Formula  Case  Method  Remark  Zero-point correction to the activation energy of permeation (from H2 gas) [eV]  Zero-point correction to the activation energy of diffusion [eV]
added hydrogen atom in amorphous WSi2  averaged over cells  DFT-r2SCAN  not checked against measurements; a cell of the glass isn't fully settled; the chain of hops may not join up in DFT; a learned potential made the glass  0.03  -0.02